Calculated properties

revTPSS gives orthorhombic FeIr5 (Cmmm) a crystallographic density Dx of 20.69 g/cm3 and a density of states at the Fermi level of 0.82 per eV per atom.

DFT (r2SCAN) gives tetragonal YZr4Ru5 (P4/mmm) a crystallographic density Dx of 8.95 g/cm3, a formation energy with respect to competing phases of -5 meV atom⁻¹, an energy of cohesion of 6.50 eV atom⁻¹ and a density of states at the Fermi level of 0.26 per eV per atom.

r²SCAN+rVV10 gives monoclinic PdGeSb (P21/c) a crystallographic density Dx of 8.24 g/cm3, a formation energy with respect to competing phases of 33 meV atom⁻¹, an energy of cohesion of 4.06 eV atom⁻¹ and a density of states at the Fermi level of 0.11 per eV per atom.

r²SCAN+D4 predicts that monoclinic CdBi (C2/m) has a crystallographic density Dx of 9.28 g/cm3 and a density of states at the Fermi level of 0.26 per eV per atom.

r²SCAN+rVV10 predicts that KGa3Ge (I4mm) has a crystallographic density Dx of 5.00 g/cm3, an energy of cohesion of 3.01 eV atom⁻¹ and a density of states at the Fermi level of 0.193 per eV per atom.

DFT (r2SCAN) gives triclinic KScHBP2O9 (P-1) a crystallographic density Dx of 2.79 g/cm3, a formation energy with respect to competing phases of -10 meV atom⁻¹ and an energy of cohesion of 5.70 eV atom⁻¹.

DFT (r2SCAN) gives rhombohedral Ba3La4O9 (R3) a crystallographic density Dx of 5.83 g/cm3, a formation energy with respect to competing phases of 55 meV atom⁻¹ and an energy of cohesion of 6.26 eV atom⁻¹.

r²SCAN+rVV10 gives monoclinic Hf3ZrN (Cm) a crystallographic density Dx of 11.42 g/cm3, a formation energy with respect to competing phases of 41 meV atom⁻¹, an energy of cohesion of 7.00 eV atom⁻¹ and a density of states at the Fermi level of 0.30 per eV per atom.